Simulation summary

[HSE06] c-boron nitride, interstitial H atom paired with O on the N site, charge +1, spin 1/2, about C3v symmetry, nucleus: B with 4 N at 1.55 to 1.59 Å, 2.68 Å from the atom with the most spin, mean of 6 alike (remark: this charge is never the stable one; in a test radical the isotropic part was over 25% off the all-electron value): A(¹¹B) principal value (smallest in magnitude) = 1.40 MHz, principal ¹¹B hyperfine coupling constant with the second-largest absolute value = 1.53 MHz, ¹¹B hyperfine tensor eigenvalue of largest magnitude = 4.69 MHz, core polarisation term of the ¹¹B isotropic HFCC = -0.18 MHz